DFT results

| compound | case | functional | remark | result |
|---|---|---|---|---|
| an O vacancy in a stack of monoclinic HfO2(010) between TiN(001) electrodes | 7.2 Å from the electrode's outer plane at interface 2, in the monoclinic HfO2, at a site bonded to 3 Hf, 9.4×10¹³ per cm² | LAK | one site in one model; not checked against measurements | E_form (EF = electrode Fermi level, μ referenced to molecular O₂) 6.79 eV; electrode scavenging energy for this O, substituting an interior N that is pushed to or towards the interface, negative if favorable 7.06 eV; E_scav(O), this site → pre-existing V_N in the electrode (negative = exothermic) 2.35 eV; energy to move O from this site to the nearer interface (negative if favorable) 1.28 eV |
| La_Hf substitutional defect in the TaC(001)/m-HfO₂(001)/TaC(001) heterostructure | site coordinated to 1 C and 5 O, 2.6 Å from the electrode's surface plane at interface 1, 7.5×10¹³ cm⁻² | LAK | one site in one model; includes another atom's leaving its site; not checked against measurements | energy to form the defect with electrons exchanged at the electrode Fermi level and atoms with dhcp lanthanum and hcp hafnium -0.47 eV |
| interstitial hydrogen atom in a metal–insulator–metal structure of orthorhombic Hf₀.₅Zr₀.₅O₂ and W(001) electrodes | interface #2, 1.5 Å from the electrode's outermost atomic layer, 7.5×10¹³/cm² | r²SCAN | one site in one model; not checked against measurements | E_form (EF = electrode Fermi level, μ referenced to molecular H₂) -0.86 eV |
| amorphous Al₂O₃ MIM capacitor with (110)-oriented Mo electrodes, 6.2 added O atoms per nm² and one Mo replaced by La | at interface 1 in the electrode's terminating plane, bound to 6 Mo + 3 O, defect density 8.9×10¹³ per cm² | r²SCAN | one site in one model; not checked against measurements | formation energy at the electrode's Fermi level (against double hcp La and bcc Mo) -1.61 eV |
| an N vacancy in a stack of monoclinic ZrO2(010) between TiN(001) electrodes | 4.2 Å inside the electrode from interface 1, at a site bonded to 6 Ti, 9.2×10¹³ per cm² | LAK | one site in one model; not checked against measurements | E_form (EF = electrode Fermi level, μ referenced to molecular N₂) 2.63 eV |
| La_Al point defect in a-Al₂O₃ sandwiched by Ru(0001) contacts | site coordinated to 3 O and 2 Ru, 2.8 Å from the electrode's surface plane at interface 1, 10.5×10¹³ cm⁻² | r²SCAN | one site in one model; the defect moves or rebonds away from this site; includes another atom's leaving its site; not checked against measurements | formation energy at the electrode's Fermi level (against double hcp La and fcc Al) -0.33 eV |
| nitrogen incorporated in place of oxygen in an orthorhombic Hf₀.₅Zr₀.₅O₂ thin-film stack contacted on both sides by TiN(111) | site coordinated to 3 Ti and 1 Zr, 1.1 Å from the electrode's surface plane at interface 1, 6.3×10¹³ cm⁻² | HSE06 | one site in one model; run without spin; not checked against measurements | formation energy at the Fermi energy of the electrode, using N₂ and O₂ molecules as chemical potential references 2.29 eV |
| oxygen vacancy in W(110)/a-HfO₂/W(110) stack | site in the amorphous HfO₂ film with 4 Hf bonds, 4.1 Å from the electrode's outermost plane at interface 1, 8.8×10¹³ cm⁻² | r²SCAN | one site in one model; includes a wider rearrangement of the stack; not checked against measurements | E_form (EF = electrode Fermi level, μ referenced to molecular O₂) 5.25 eV; energy change on transferring O from this site to an interstitial site within the gate metal (negative if favorable) 5.42 eV; energy to move O from this site to the nearer interface (negative if favorable) 0.74 eV |